First-principles data

ordered Si0.5Ge0.25Sn0.25 in No. 160 | r²SCAN | calculated energy of the lowest unoccupied state relative to the highest occupied state 0.136 eV
AlLa2O6Sc in No. 148 | MACE-MPA-0+D3(BJ) (machine-learned potential) | Hill shear modulus 79.35 GPa | Young's modulus (Voigt–Reuss–Hill average) 207.8 GPa | largest normal-mode wavenumber at the simulation cell's Brillouin-zone center 701.7 cm⁻¹ | VRH Poisson's ratio 0.309 | polycrystalline longitudinal sound velocity 6.829 km s⁻¹ | polycrystalline transverse sound velocity 3.586 km s⁻¹
rock-salt HfN in Fm-3m, (001) surface, 9.0 Å film | r²SCAN | mean nearest-neighbor separation 2.186 Å | film thickness (nucleus to nucleus) 6.855 Å | separation of the closest pair of atoms 2.113 Å
CHfN4Zr4 in No. 160 | PBEsol | cell parameter a 3.232 Å | lattice parameter c 39.50 Å
Ni3Fe, (111) film, about 8 Å thick | PBEsol | work function 5.15 eV
CdI2-type MgI2 in P-3m1, sheet, 4 layers | CHGNet 0.3.0+D3(BJ) (machine-learned potential) | cleavage energy E_cl 0.28 J m-2
AlCu, (110)-oriented slab, about 14 Å thick, with tin in place of the outermost aluminum | LDA | work function 4.18 eV
ordered In0.375Ga0.375Al0.25P in No. 5 | PBE | average distance from Ga to its 4 nearest neighbors 2.397 Å | average distance from In to its 4 nearest neighbors 2.558 Å
MgO3Zn2 in No. 8, neutral Zn antisite on the Mg site (Zn_Mg) (site 2 of 2), 36 atoms per supercell, pure elements as reference | PBEsol (remark: doubtful: it includes the strain energy of another functional's geometry) | formation energy E_f 2.45 eV
Ge5Si3 in Cm, neutral Ge interstitial, 32-atom cell, Si-rich | r²SCAN (remark: doubtful) | formation energy E_f 3.60 eV
Heusler GeLiPd2, neutral missing Pd atom (V_Pd), 32 atoms per supercell, pure elements as reference | LDA (remark: doubtful: it includes the strain energy of another functional's geometry) | formation energy E_f 0.87 eV
zinc-blende AlAs(110) slab, 16.1 Å thick film | HSE06 | calculated energy gap 1.68 eV [measured: bulk AlAs (F-43m): band gap = 2.16 eV (approximate)]
Heusler MnNi2Sn(110) slab in No. 225, 4.2 Å thick film | r²SCAN | work function 4.48 eV
As2Ga3N(11-20) slab in No. 156, 5.6 Å thick film | PBE | electron affinity χ 4.25 eV
corundum-type O3Ti2(0001) slab, 9.3 Å thick film | WC | density of states within about 0.2 eV of the Fermi energy 1.014 states/eV per atom
FHNa2 in No. 123 | r2SCAN+D3(BJ) | Hill shear modulus 29.65 GPa | Young's modulus (Voigt–Reuss–Hill average) 71.25 GPa | energy relative to the composition-weighted average of NaF and NaH in their Fm-3m forms 7.733 meV per atom | VRH Poisson's ratio 0.202 | polycrystalline longitudinal sound velocity 6.026 km s⁻¹ | polycrystalline transverse sound velocity 3.684 km s⁻¹
LiPd2Sb(110) slab in No. 225, 6.8 Å thick film | MACE-MPA-0 (machine-learned potential) | specific surface energy 0.69 J m-2
BCZr2(10-10) slab in No. 166, 4.8 Å thick film | AM05 | density of states within about 0.2 eV of the Fermi energy 0.636 states/eV per atom
Ir2Ru(0001) slab in No. 164, 20.1 Å thick film | PET-OMat-S (machine-learned potential) | specific surface energy 2.01 J m-2
GeSb2Se4 in No. 160, Al-for-Ge substitution (Al_Ge), on 1 of 4 sublattice sites | rVV10 | cell parameter a 4.099 Å | lattice parameter c 39.74 Å | average distance from the dopant site to its 3 nearest neighbors 2.403 Å | volumetric strain based on volume per atom 1.186 %
NaSn5 in No. 113, Al-for-Sn substitution (Al_Sn) (9-fold site), on 1 of 20 sublattice sites | r²SCAN (remark: doubtful) | substitution energy 0.44 eV
ScInN2 in R-3m, Zr substituting for In, under +1.6% of biaxial strain in the (0001) plane ({111} on the underlying cubic axes), 1 in 7 | r²SCAN | substitution energy -3.32 eV
Al4GaInSe6, two-dimensional crystal | PBEsol | ΔE_mix vs. isostructural 2D In5GaSe6 and 2D Al5GaSe6 -3.981 meV per atom
Ge5P6Si, two-dimensional crystal | revTPSS (remark: doubtful: the result may have an error that comes from the set-up or the analysis) | electron affinity χ 4.03 eV